Formula & Space group & Functional & RPA surface energy [J m⁻²] \\
\hline
HoMgNi & Cmcm & RPA on RPBE's orbitals, for r2SCAN's lowest face & 0.83 \\
PdAlO₂ & R-3m & RPA on RPBE's orbitals, for r2SCAN's lowest face & 1.35 \\
La₂ZrN & Immm & RPA on RPBE's orbitals, for r2SCAN+rVV10's lowest face & 0.73 \\
CaTi₃N₄ & Pm-3m & RPA on RPBE's orbitals, for r2SCAN+rVV10's lowest face & 0.85 \\
B2 LuZn & Pm-3m & RPA on RPBE's orbitals, for r2SCAN's lowest face & 1.36 \\
Ca₂NiGa & R3m & RPA on RPBE's orbitals, for r2SCAN's lowest face & 0.34 \\
B2 PdAl & Pm-3m & RPA on RPBE's orbitals, for r2SCAN's lowest face & 1.52 \\
inverse perovskite Sc₃AlC & - & RPA on RPBE's orbitals, for r2SCAN+rVV10's lowest face & 1.68 \\
ScRuAl & P-6m2 & RPA on RPBE's orbitals, for r2SCAN's lowest face & 1.40 \\
fcc Ir & Fm-3m & RPA on RPBE's orbitals, for r2SCAN+rVV10's lowest face & 2.87 \\
3R delafossite YCuO₂ & - & RPA on RPBE's orbitals, for r2SCAN's lowest face & 0.89 \\
Bi2O2Se & I4/mmm & RPA on RPBE's orbitals, for r2SCAN's lowest face & 0.50 \\